| crystal | symmetry | system | functional | result |
|---|---|---|---|---|
| ScIn2AlN4 | R3m | (11-20) surface, 7.9 Å film | DFT (r2SCAN) | work function 4.4 eV |
| S3 Se1 Sn1 Ti1 (110) surface | Imm2 | 15.1 Å film | optB88-vdW | electron affinity 5.7 eV |
| Ni3 Pd1 Sc4 (101̄0) surface | R3̄m | 6.5 Å film | PET-OMat-S (machine-learned potential) | surface energy 1.3 J/m² |
| Au1 Ga2 Se4 | P4̄2m | - | DFT-PBEsol | density of states within about 0.4 eV of the Fermi level 0.432 states/eV per atom |